Calculated properties

compound, space group, system, method, remark, result
trigonal CoPdNi, P3m1, "substitutional manganese impurity at the nickel site (Mn_Ni), 25% Mn", LDA, -, DOS within ~0.4 eV of EF 1.160 states/eV per atom; electron spin polarization in an energy window around EF -48.11 %; net spin magnetisation per cell 13.43 Bohr magnetons; maximum site-projected spin moment 3.110 Bohr magnetons
Mg4SeTe3, P3m1, "(11-20) surface, 4.5 Å film", PBE, -, surface energy 0.26 J/m2
monoclinic AlB3N3P, Cm, "(010) surface plane, 7.0 Å film", vdW-DF-C09, -, EA 4.26 eV
Pt2SeS3, -, sheet, PBE, doubtful: it includes the strain energy of another functional's geometry, alloy formation energy referenced to the corresponding PtS2 and PtSe2 sheets 6.751 meV/atom
hexagonal Ru3Ga, P63/mmc, "neutral gallium-on-ruthenium antisite defect (Ga_Ru), 24-atom cell, Ga-rich", PBE, doubtful: it includes the strain energy of another functional's geometry, formation energy -0.34 eV
orthorhombic Cd2Zn2SeS3, Fmm2, -, PBE, -, average volume per atom 23.8 Å3/atom
hexagonal Ge3Si, P63mc, "(10-10) surface plane, 3.4 Å film, hydrogen-capped", PBE, -, EA 3.15 eV
rhombohedral MgCd2Zn2Te5, R3m, "(11-20) surface plane, 8.9 Å film", r²SCAN+D3(BJ), doubtful: it includes the strain energy of another functional's geometry, surface energy 0.38 J/m2
In3Al2As5, Imm2, -, PBE0, -, computed E_gap 1.91 eV
tetragonal K2ZrWO6, P4/mmm, "substitutional aluminum impurity at the zirconium site (Al_Zr), 1 in 4", PBEsol, -, DOS within ~0.4 eV of EF 0.125 states/eV per atom
B20 NiSi, P213, "substitutional copper impurity at the nickel site (Cu_Ni), 6.25% Cu", PBEsol, -, DOS within ~0.4 eV of EF 0.381 states/eV per atom
Si5C, I-4m2, "N substituting for C, 1 in 5", PBEsol, -, DOS within ~0.4 eV of EF 0.138 states/eV per atom
monoclinic Zn5Se4Te, Cm, -, r²SCAN+D3(BJ), -, computed maximum bandgap in the neighbourhood of the Fermi energy 1.081 eV; computed energy gap between occupied and unoccupied states 1.081 eV
trigonal GeSSe, P3m1, "sheet, 3 layers", PBE+D3(BJ), doubtful, vacuum work function 5.56 eV
trigonal W3MoSe4Te4, P3m1, "neutral tellurium vacancy (V_Te) (site 4 of 4), 36-atom cell, from the pure elements", LDA, doubtful: it includes the strain energy of another functional's geometry, formation energy 2.81 eV
orthorhombic Sn2S3Se, Pmn21, "sheet, 1 layer", HSE06@PBE, doubtful, EA 4.95 eV